r2SCAN+D3(BJ) predicts that substitutional zirconium on the bismuth site (site 1 of 2) in Bi2 Ca2 O7 (Imma) (1 out of 8) has a substitutional energy of -6.02 eV. r2SCAN meta-GGA predicts that the (101) surface of Zr4In2N (I41/amd) (8.7 Å film) has an E_vac − E_F of 3.34 eV.